formula & space group & theory & bulk modulus [GPa] \\
\hline
La2Rh4PdBi3 & P-4m2 & DFT (PBEsol) & 112 \\
Cu3AuLi6 & C2 & SevenNet-l3i5 (machine-learned potential) & 42 \\
Hf4FeZn & P4/mmm & MACE-MPA-0 (machine-learned potential) & 114 \\
Ag2SnCl6 & R-3 & r²SCAN+D3(BJ) & 20 \\